Calculated properties

compound	case	theory	remark	core-level Zn 2p binding-energy shift (relative to its element's mean in the defect-free film) [eV]
a-InGaZnO₄ (cooling rate 3 K/ps)	Zn atom (neighbours O at 1.91, 1.96 and 2.00 Å; H at 1.64 Å; nearest metal Zn at 2.56 Å; 1.64 Å from the defect) at interstitial H (charge -1; as H on metal; nearest metals Zn at 1.6 Å, Zn at 1.8 Å, Ga at 2.8 Å, Ga at 3.0 Å and In at 3.1 Å)	r²SCAN ΔSCF	not checked against measurements; a learned potential made the glass; usually not the lowest form at this charge; without the cell's charged background, about 0.2 eV higher per unit of positive charge	0.09